Calculated properties

When Zr5Bi [Cmmm] is calculated with PET-MAD-S 1.6 (machine-learned potential), the formation energy is -0.19 eV per atom.
We ran r2SCAN on Cs2PuO2Cl4 [C2/m] and found that its largest spin moment on one atom is 2.279 μB.
We ran rVV10 on Fe3SnSe2 [P6_3/mmc] (remark: without LO-TO splitting) and found that its highest zone-center phonon is 297 cm⁻¹.
When LaYTa2O8 [P2] is calculated with HSEsol, the calculated band gap is 5.45 eV.